Computed values

Compound  Case  Method  Remark  Result
oxygen interstitial defect in amorphous In-Ga-Zn oxide of metal composition In:Ga:Zn = 1:2:1  at a site where it rests at charge 0 as a peroxide ion, with O bonded to Ga at 1.91 Å, Ga at 2.11 Å, and O bonded to Ga at 1.95 Å, Zn at 2.03 Å, Fermi level at the conduction band minimum, against ½O2  DD-PBE0  a learned potential made the glass; not checked against measurements, and a related check on crystals missed; one site in one model; includes a lasting rearrangement of the glass  formation energy of the defect in the -2 charge state -1.99 eV
CH3CNCH3(ads) on Al3Sc(111) with Al/Sc termination  -  r2SCAN+rVV10//rev-vdW-DF2  the same calculation in rev-vdW-DF2 missed its lab check  formation energy referenced to gas-phase CH4, NH3 and H2 2.43 eV
Mo((CH3)3CN)(N(CH3)2) adsorbed on Si-terminated Mo5Si3(110)  -  r2SCAN+rVV10//rev-vdW-DF2  the same calculation in rev-vdW-DF2 missed its lab check; a ligand is bound by another atom than usual  ΔE_form (ref. Mo(s), CH4(g), NH3(g), H2(g)) 3.76 eV
near-interfacial V_O in an amorphous HfO2/In3GaZn2O8 bilayer, both layers amorphous  2.9 Å into the amorphous In3GaZn2O8 from interface 1, at a site bonded to 2 Ga + 2 In, Fermi level at the VBM of amorphous In3GaZn2O8, against O2 molecules  HISS  one site in one model; a charge may be bound only by the small cell; not checked against measurements  formation energy, charge state +1 1.03 eV
RuH(PF2)2(PF3)2 on Ru(0001)  -  rev-vdW-DF2  this method missed its lab check; a bond is so stretched that an adsorbate may be little more than its pieces; some starts fell apart, so it may be short-lived  ΔE_form (ref. Ru(s), HF(g), PH3(g), H2(g)) -10.99 eV
CH3C(C)O adsorbed on Mo(110)  -  RPBE//rev-vdW-DF2  the same calculation in rev-vdW-DF2 missed its lab check  formation energy referenced to gas-phase CH4, H2O and H2 2.96 eV
SiH3 adsorbed on Si-terminated MnP-type RhSi(011) (axes b < a < c)  -  RPBE//rev-vdW-DF2  the same calculation in rev-vdW-DF2 missed its lab check; some starts fell apart, so it may be short-lived  energy of formation from SiH4(g) and H2(g) -0.59 eV
CH2OH(ads) on CoAl(110) with Al/Co termination  -  r2SCAN+rVV10//rev-vdW-DF2  the same calculation in rev-vdW-DF2 missed its lab check; the slab's lower magnetic state isn't used  formation energy referenced to gas-phase CH4, H2O and H2 0.79 eV
CH2CC(O)CHCCC adsorbed on Ir(211)  -  RPBE//rev-vdW-DF2  the same calculation in rev-vdW-DF2 missed its lab check  formation energy referenced to gas-phase CH4, H2O and H2 10.41 eV
N-for-O substitution in amorphous In-Ga oxide with 1 In to every 1 Ga  mean over 4 sites with 2 In + 1 Ga around the defect's anion, Fermi level at the conduction band minimum, against ½N2 and ½O2  HSE06  a learned potential made the glass; not checked against measurements, and a related check on crystals missed; a single hole may be bound too weakly  formation energy of the defect in the 0 charge state 4.72 eV
Ti(CH3NCH2) adsorbed on C49 TiSi2(021) with Si termination (a < c < b setting)  -  RPBE//rev-vdW-DF2  the same calculation in rev-vdW-DF2 missed its lab check  ΔE_form (ref. Ti(s), CH4(g), NH3(g), H2(g)) 1.35 eV
N on O's site in amorphous InGaZnO4 (cooled at 270 K/ps)  at an O site originally bonded to Zn at 1.89 Å, Zn at 1.95 Å, Zn at 2.10 Å, In at 2.17 Å, Fermi level at the conduction band minimum, against ½N2 and ½O2  DD-PBE0  a learned potential made the glass; not checked against measurements, and a related check on crystals missed; one site in one model  formation energy of the defect in the +1 charge state 5.79 eV; formation energy of the defect in the -1 charge state 2.97 eV
CH3C(CH)NH2 on Rh(111)  -  optB88-vdW//rev-vdW-DF2  the same calculation in rev-vdW-DF2 missed its lab check  formation energy referenced to gas-phase CH4, NH3 and H2 1.71 eV
Al(hfac) adsorbed on Al-terminated θ-CuAl2(001)  hfac: hexafluoroacetylacetonate  optB88-vdW//rev-vdW-DF2  the same calculation in rev-vdW-DF2 missed its lab check  formation energy relative to Al(s), H2O(g), CH4(g), HF(g) and H2(g) 6.42 eV
RuCl(CO) adsorption on Ru/Si-terminated CsCl-type RuSi(110)  -  optB88-vdW//rev-vdW-DF2  the same calculation in rev-vdW-DF2 missed its lab check  formation energy relative to Ru(s), CH4(g), H2O(g), HCl(g) and H2(g) 0.82 eV
O_i in a-Ga-Zn-O (Ga:Zn = 2:1)  at a site where it rests at charge 0 as a peroxide ion, with O bonded to Ga at 2.04 Å, Ga at 2.21 Å, and O bonded to Zn at 1.94 Å, Ga at 2.03 Å, Fermi level at the conduction band minimum, against ½O2  HSE06  a learned potential made the glass; not checked against measurements, and a related check on crystals missed; a single hole may be bound too weakly; one site in one model  formation energy of the defect in the -1 charge state -0.26 eV
Cl-for-O substitution in amorphous In-Zn oxide with 1 In to every 1 Zn  mean over sites, Fermi level at the conduction band minimum, against ½Cl2 and ½O2  DD-PBE0  a learned potential made the glass; not checked against measurements; the sites that gave a value needn't be typical; some sites trap no further electrons; some of its traps are shallow in r2SCAN, and may ionise in a larger cell  formation energy of the defect in the -1 charge state 3.03 eV
N-for-O substitution in amorphous In-Zn oxide with 1 In to every 2 Zn  at an O site originally bonded to Zn at 2.02 Å, Zn at 2.04 Å, In at 2.09 Å, In at 2.16 Å, Fermi level at the conduction band minimum, against ½N2 and ½O2  HISS  a learned potential made the glass; not checked against measurements, and a related check on crystals missed; a single hole may be bound too weakly; one site in one model  formation energy of the defect in the 0 charge state 4.92 eV
Ni(cyclo[CCHCHCHCH])Cp adsorbed on Si-terminated NiSi2(111)  -  rev-vdW-DF2  this method missed its lab check  E_f [reference phases: Ni(s), CH4(g), H2(g)] 10.98 eV
CH2C(ads) on HfN(100) with Hf/N termination  -  optB88-vdW//rev-vdW-DF2  the same calculation in rev-vdW-DF2 missed its lab check; the program warned about an electronic state  energy of formation from CH4(g) and H2(g) 2.88 eV
near-interfacial V_O in an amorphous HfO2/InGa3Zn2O8 bilayer, both layers amorphous  1.4 Å into the amorphous InGa3Zn2O8 from interface 1, at a site bonded to 2 Ga + 1 Hf, Fermi level at the VBM of amorphous InGa3Zn2O8, against O2 molecules  r2SCAN  one site in one model; includes a wider rearrangement of the stack; not converged with the cell's size; a lower structure may be missing; not checked against measurements  formation energy, charge state +2 -1.66 eV
CCHCH2O on Pt(111)  -  r2SCAN+rVV10//rev-vdW-DF2  the same calculation in rev-vdW-DF2 missed its lab check  formation energy referenced to gas-phase CH4, H2O and H2 3.89 eV
C2 adsorbate on the mixed molybdenum/nitrogen termination of beta-Mo2N(001)  -  optB88-vdW//rev-vdW-DF2  the same calculation in rev-vdW-DF2 missed its lab check  energy of formation from CH4(g) and H2(g) 2.67 eV
V_O near the interface of SiO2 on Si0.5Ge0.5(001), Si0.5Ge0.5 lattice-matched in plane to Si  0.7 Å into the amorphous SiO2 from interface 2, at a site bonded to 2 Si, Fermi level at the VBM of Si0.5Ge0.5, against O2 molecules  HISS  one site in one model; includes a wider rearrangement of the stack; the carrier is trapped on other atoms nearby; not converged with the cell's size; not checked against measurements  formation energy, charge state -2 9.93 eV